Simulation summary

2×1-reconstructed Si(100) slab with both atoms of every dimer singly H-terminated, C atom (in C11H21O2; bonded to 4 C; one of 2 alike) of reacted 2,2,6,6-tetramethyl-3,5-heptanedione (enol) (turned into C11H21O2 (with H from the slab, on Si)), coverage 0.42 per nm² | r2SCAN ΔSCF on r2SCAN+rVV10 geometries (remark: not checked against measurements; other products may be lower) | core-level C 1s binding-energy shift (relative to C bonded to 4 C in gaseous Hthd, a mean over 2 such atoms): -1.33 eV | initial-state part of the C 1s shift (relative to C bonded to 4 C in gaseous Hthd, a mean over 2 such atoms): -0.11 eV | final-state (screening) part of the C 1s shift (relative to C bonded to 4 C in gaseous Hthd, a mean over 2 such atoms): -1.22 eV
pristine TiN(100), C atom (in C2H6In; bonded to 3 H and In; one of 2 alike) of the adsorbed product of the step InMe3 → InMe2* + Me*, coverage 0.86 per nm² | RPBE ΔSCF on r2SCAN+rVV10 geometries (remark: not checked against measurements; the product may have lower forms) | core-level C 1s binding-energy shift (relative to C bonded to 3 H and In in gaseous InMe3, after adding the adsorbate-free surface's work function): -2.96 eV
CH$_{3}$-functionalized a-SiO$_{2}$ with 4.1 Si-CH$_{3}$ sites per nm², C atom (in a molecule with no bond to the surface; bonded to 3 H and O; one of 3 alike) of intact adsorbed Si(nPr)(OMe)3, coverage 0.69 per nm² | HSE06 ΔSCF on r2SCAN+rVV10 geometries (remark: not checked against measurements; one small patch, and a learned potential made the glass) | core-level C 1s binding-energy shift (relative to C bonded to 3 H and O in gaseous Si(nPr)(OMe)3, a mean over 3 such atoms): -0.74 eV
clean m-HfO$_{2}$(001), C atom (bonded to 3 H and Si, and to Hf of the surface) of intact adsorbed SiMe4, coverage 0.95 per nm² | r2SCAN ΔSCF on r2SCAN+rVV10 geometries (remark: not checked against measurements; the surface is metastable, as it has a lower form) | core-level C 1s binding-energy shift (relative to C bonded to 3 H and Si in gaseous SiMe4): -0.15 eV | initial-state part of the C 1s shift (relative to C bonded to 3 H and Si in gaseous SiMe4): 1.36 eV | final-state (screening) part of the C 1s shift (relative to C bonded to 3 H and Si in gaseous SiMe4): -1.51 eV
bare monoclinic ZrO2(-111), C atom (bonded to 3 H and N; one of 2 alike) of intact adsorbed HNMe2, coverage 0.75 per nm² | HSE06 ΔSCF on r2SCAN+rVV10 geometries (remark: not checked against measurements) | core-level C 1s binding-energy shift (relative to C bonded to 3 H and N in gaseous HNMe2): -0.16 eV
bare α-Al2O3(0001), C atom (bonded to 3 H and C) of intact adsorbed HNEtMe, coverage 0.73 per nm² | r2SCAN ΔSCF on r2SCAN+rVV10 geometries (remark: not checked against measurements) | core-level C 1s binding-energy shift (relative to C bonded to 3 H and C in gaseous HNEtMe): -0.25 eV | initial-state part of the C 1s shift (relative to C bonded to 3 H and C in gaseous HNEtMe): 0.66 eV | final-state (screening) part of the C 1s shift (relative to C bonded to 3 H and C in gaseous HNEtMe): -0.91 eV
clean Ir(111), C atom (bonded to H and 2 C, and to Ir of the surface; C-C 1.45 to 1.50 Å, C-surface Ir 2.18 Å) of intact adsorbed Ir(acac)3, coverage 0.63 per nm² | PBEsol ΔSCF on r2SCAN+rVV10 geometries (remark: not checked against measurements) | core-level C 1s binding-energy shift (relative to C bonded to H and 2 C in gaseous Ir(acac)3, after adding the adsorbate-free surface's work function): 0.27 eV
p(2×1)-O/Mo(110) (0.5 ML, threefold hollow), C atom (bonded to H and 2 C; one of 5 alike) of intact adsorbed PhSH, coverage 0.89 per nm² | PBEsol ΔSCF on r2SCAN+rVV10 geometries (remark: not checked against measurements) | core-level C 1s binding-energy shift (relative to C bonded to H and 2 C in gaseous PhSH, a mean over 5 such atoms, after adding the adsorbate-free surface's work function): -0.76 eV
clean, distorted cubic TaN(100) surface, C atom (bonded to 3 H and C; one of 3 alike) of intact adsorbed dicobalt hexacarbonyl tert-butylacetylene, coverage 0.65 per nm² | PBEsol ΔSCF on r2SCAN+rVV10 geometries (remark: not checked against measurements; the thin slab distorts; the surface is metastable, as it has a lower form; a lower magnetic state wasn't used; partly dissociated, with a bond stretched by over 18%; the slab is probably too thin, so it may be 0.4 eV off; the hole is probably overscreened in this small cell; a charge-transfer final state, so the main line may lie higher) | core-level C 1s binding-energy shift (relative to C bonded to 3 H and C in gaseous CCTBA, after adding the adsorbate-free surface's work function): -2.42 eV
pristine GaN(10-10), C atom (in C2H5; bonded to 2 H and C, and to Ga of the surface; one of 2 alike) of reacted AlEt3 (split into C2H5Al (on Ga and N) and 2 × C2H5 (on Ga)), coverage 1.01 per nm² | r2SCAN ΔSCF on r2SCAN+rVV10 geometries (remark: not checked against measurements; other products may be lower) | core-level C 1s binding-energy shift (relative to C bonded to 2 H, C and Al in gaseous AlEt3): -0.75 eV | initial-state part of the C 1s shift (relative to C bonded to 2 H, C and Al in gaseous AlEt3): 0.90 eV | final-state (screening) part of the C 1s shift (relative to C bonded to 2 H, C and Al in gaseous AlEt3): -1.65 eV
bare Co(0001), C atom (bonded to 3 H and Pt; one of 3 alike) of intact adsorbed Pt(MeCp)Me3, coverage 1.19 per nm² | RPBE ΔSCF on r2SCAN+rVV10 geometries (remark: not checked against measurements; at best metastable, as a reacted form is lower; the hole is probably overscreened in this small cell; a charge-transfer final state, so the main line may lie higher) | core-level C 1s binding-energy shift (relative to C bonded to 3 H and Pt in gaseous Pt(MeCp)Me3, after adding the adsorbate-free surface's work function): -0.19 eV
AlN(10-10), with one NH2 on each top Al and one H on each top N, C atom (in CH6AlN2; bonded to 3 H and Al) of the adsorbed product of the step N-AlMe2* + N2H4 → N-AlMe(NHNH2)* + CH4 (earlier: AlMe3 monomer binds at N-H and loses Me as CH4), coverage 1.08 per nm² | PBEsol ΔSCF on r2SCAN+rVV10 geometries (remark: not checked against measurements; the product may have lower forms) | core-level C 1s binding-energy shift (relative to C bonded to 3 H and Al in gaseous AlMe3): -1.67 eV
bare In0.5Ga0.5As(110), C atom (bonded to 3 H and Si; one of 2 alike) of intact adsorbed SiMe2(NMe2)2, coverage 0.69 per nm² | r2SCAN ΔSCF on r2SCAN+rVV10 geometries (remark: not checked against measurements; the alloy is an ordered stand-in) | core-level C 1s binding-energy shift (relative to C bonded to 3 H and Si in gaseous SiMe2(NMe2)2): -0.14 eV | initial-state part of the C 1s shift (relative to C bonded to 3 H and Si in gaseous SiMe2(NMe2)2): 1.14 eV | final-state (screening) part of the C 1s shift (relative to C bonded to 3 H and Si in gaseous SiMe2(NMe2)2): -1.28 eV
hydroxylated (010) surface of β-Ga$_{2}$O$_{3}$ with OH densities of 5.8 nm⁻² (terminal) and 5.8 nm⁻² (bridging), C atom (in C11H25HfN3; bonded to 3 H and N; C-N 1.45 Å; one of 5 alike) of reacted HfCp(NMe2)3 (turned into C11H25HfN3 (with H2 from the slab, on O)), coverage 0.73 per nm² | HSE06 ΔSCF on r2SCAN+rVV10 geometries (remark: not checked against measurements; other products may be lower) | core-level C 1s binding-energy shift (relative to C bonded to 3 H and N in gaseous HfCp(NMe2)3): 0.24 eV
pristine C54 TiSi$_{2}$(001), C atom (in C9H17N2Zr; bonded to 3 H and N; one of 4 alike) of reacted ZrCp(NMe2)3 (split into C9H17N2Zr (on Si and Ti) and C2H6N (on Ti)), coverage 0.64 per nm² | PBEsol ΔSCF on r2SCAN+rVV10 geometries (remark: not checked against measurements; the thin slab distorts; the surface is metastable, as it has a lower form; other products may be lower) | core-level C 1s binding-energy shift (relative to C bonded to 3 H and N in gaseous ZrCp(NMe2)3, after adding the adsorbate-free surface's work function): -1.50 eV
nitrided SiO2 on the polar faces of 4H-SiC, C atom (bonded to 1 H at 1.09 Å and 3 Si at 1.87 to 1.88 Å; bonded to the added H; 3.4 Å into the 4H-SiC from the interface at the C face (000-1) of 4H-SiC) at interstitial H (charge +1; 2.3 Å into the 4H-SiC from the interface at the C face (000-1) of 4H-SiC) in a stack | r2SCAN ΔSCF on HSE06 geometries (remark: atoms' shifts narrowly missed their lab check; one small model of the interface) | core-level C 1s binding-energy shift (relative to the same atom without the defect): 0.41 eV